* gas-phase reaction Al(N(CH3)2)2(dmap) → Al(CH3NCH2CH(CH3)O)(N(CH3)2)2 + CH3, dmap: 1-dimethylamino-2-propoxide: PBE0-D3(BJ) (remark: not checked against measurements) ΔHr(T = 298 K) 294.0 kJ/mol, entropy change on reaction at a temperature of 298 K and a pressure of 1 bar 184 J/(mol K)
* gas-phase reaction Ga(hfac) + H2O → Ga(OH) + Hhfac, hfac: hexafluoroacetylacetonato: ωB97M(2)//PBE0-D3(BJ) (remark: not checked against measurements) 298 K reaction enthalpy 64.6 kJ/mol
* insertion reaction TaI5 + SiCl2 → Ta(SiCl2I)I4 in the gas phase: PBE0-D3(BJ)//ωB97X-D3(BJ) (remark: the same calculation in ωB97M-V missed its lab check on transition metals' reaction enthalpies; the bond is only partly broken in the product) ΔHr(T = 298 K) -147.3 kJ/mol
* gas-phase reaction Ru(dmpd)2 + Si(OH)4 → Ru(OSi(OH)3)(dmpd) + Hdmpd, second reactant: a molecular model of a silanol, in a model with no Si-H; surface modeled: silica; Hdmpd: 2,4-dimethyl-1,3-pentadiene, dmpd: 2,4-dimethylpentadienyl: ωB97M-V//ωB97X-D3(BJ) (remark: not checked against measurements; the new group bends back onto the metal, which a surface may not allow) ΔHr(T = 298 K) 114.1 kJ/mol, ΔG of reaction at 100 °C and 1 bar 92.7 kJ/mol, ΔG of reaction at 200 °C and 1 bar 88.4 kJ/mol, ΔG of reaction at 300 °C and 1 bar 84.5 kJ/mol, ΔG of reaction at 400 °C and 1 bar 80.8 kJ/mol
* gas-phase reaction Si(CH3)3(N(C(CH3)(NCH(CH3)2))(CH(CH3)2)) → CH3CH(CH3)NC(CH3)NC(CH3)CH3 + SiH(CH3)3: r²SCAN-D4//PBE0-D3(BJ) (remark: not checked against measurements) ΔHr(T = 298 K) 119.1 kJ/mol
* gas-phase reaction Sc(Me-amd)Cp2 → Sc(CH3)Cp2 + CH3NCNCH3, Me-amd: N,N'-dimethylacetamidinate: r²SCAN-D4//PBE0-D3(BJ) (remark: not checked against measurements) ΔHr(T = 298 K) 289.3 kJ/mol
* gas-phase formation of SiCl2(CH3)2 and SiH2ClCH3 from SiCl(CH3)3 and SiH2Cl2 via ligand exchange: PBE0-D3(BJ)//ωB97X-D3(BJ) (remark: not checked against measurements) ΔHr(T = 298 K) -12.9 kJ/mol
* gas-phase formation of MoClF5 and AlCl2F from MoF6 and AlCl3 via ligand exchange: ωB97M-V//ωB97X-D3(BJ) (remark: not checked against measurements) ΔHr(T = 298 K) 10.6 kJ/mol, ΔG of reaction at 100 °C and 1 bar 2.2 kJ/mol, ΔG of reaction at 200 °C and 1 bar -0.1 kJ/mol, ΔG of reaction at 300 °C and 1 bar -2.4 kJ/mol, ΔG of reaction at 400 °C and 1 bar -4.6 kJ/mol
* gas-phase reaction Zn(NEt2)2 → Zn(NHEt)(NEt2) + C2H4: CCSD(T)//PBE0-D3(BJ) (remark: not checked against measurements) 298 K reaction enthalpy 82.7 kJ/mol
* gas-phase CH3CH2I activation by RhCl(CO) through oxidative addition to yield Rh(C2H5)ClI(CO): PBE0-D3(BJ)//ωB97X-D3(BJ) (remark: the same calculation in ωB97M-V missed its lab check on transition metals' reaction enthalpies) ΔHr(T = 298 K) -163.2 kJ/mol
* gas-phase reaction As(nPr)3 → AsH(nPr)2 + propene: r²SCAN-D4//PBE0-D3(BJ) (remark: not checked against measurements) 298 K reaction enthalpy 99.1 kJ/mol
* gas-phase reaction cyclo[CH(CH2CH3)CH2CH2CH2CH2] → cyclo[C(CH2CH3)CH2CH2CH2CH] + H2: CCSD(T)//PBE0-D3(BJ) (remark: not checked against measurements) ΔHr(T = 298 K) 104.3 kJ/mol
* the gas-phase ligand exchange TiF4 + AlH(CH3)2 → TiHF3 + Al(CH3)2F: PW6B95-D3(BJ)//ωB97X-D3(BJ) (remark: not checked against measurements) ΔHr(T = 298 K) -0.8 kJ/mol
* gas-phase reaction SiHCl3 + NH3 → SiCl3(NH2) + H2: PBE0-D3(BJ) 298 K reaction enthalpy -54.8 kJ/mol, reaction entropy at a temperature of 298 K and a pressure of 1 bar -18 J/(mol K)
* gas-phase reaction NiCl2 → NiCl + Cl: CCSD(T)//PBE0-D3(BJ) (remark: the program warned about an electronic state; a large T1 diagnostic) ΔHr(T = 298 K) 370.2 kJ/mol
* gas-phase reaction MoOCl4 + Si(OH)(OSiH3)3 → MoO(OH)Cl3 + SiCl(OSiH3)3, second reactant: a molecular model of a lone silanol; surface modeled: silica: r²SCAN-D4//ωB97X-D3(BJ) (remark: not checked against measurements) ΔHr(T = 298 K) 16.7 kJ/mol